First-principles data

With GGA-PBEsol, we obtain for a neutral C-site vacancy (v<sub>C</sub>) (next to 3 Nb and 3 V) in trigonal Nb<sub>3</sub>V<sub>2</sub>C<sub>2</sub>N<sub>3</sub> (No. 156) (supercell size: 40 atoms, reference: pure elements) a ΔE<sub>f</sub> of 1.36 eV.
Calculations on a B35 FeGe(10-11) slab (10.6 Å slab) with LDA yield an electronic density of states near the Fermi level (within about 0.2 eV) of 0.920 states/eV per atom, a near-E<sub>F</sub> spin polarization of -43.45 % and a maximum site-projected spin moment of 1.472 μ_B.
Calculations on a boron-on-zinc substitution in ordered Mg₀.₅Zn₀.₅Sc₂O₄ (R3m) (1 in every 4 substituted) with PET-OMat-S (machine-learned potential) yield an energy of substitution of -0.28 eV.
With GGA-PBEsol, we obtain for neutral Se on the Sn site in Ag2CuSnSe4 (I-42m) (vs. pure elements, 32 atoms/cell) a ΔE<sub>f</sub> of 2.00 eV.